First-principles data

Formula & Method & Remark & Sample-to-sample σ of the long-range E$_{m}$ referenced to the deepest site, q = +2 [eV] \\
\hline
V_O defect in amorphous InGaZnO$_{4}$ generated with a cooling rate of 3 K/ps & HSE06 (relaxed in HSE06) & a learned potential made the glass; not checked against measurements & 0.25 \\